Computed values

When hexagonal LiAgC12 [P6/mmm, hexagonal] is calculated with PBE, the energy of formation is 0.01 eV/atom. When orthorhombic ZrCo7Si8 [Pmmm, orthorhombic] is calculated with LDA (remark: doubtful: it includes the strain energy of another functional's geometry), the energy of formation is -0.51 eV/atom.